Calculated properties

Q: What does rev-vdW-DF2//r2SCAN+rVV10 give for the reaction MgCl2(PEt3)* + 2 H* (on O) → Mg vacancy holding 2 H + MgCl2(PEt3)(g) at a top Mg atom (originally bonded to 5 O) on bare MgO(100) (1.41 nm² cell) (remark: not checked against measurements; a state may be metastable)?
A: The desorption energy of the etch product is 2.68 eV.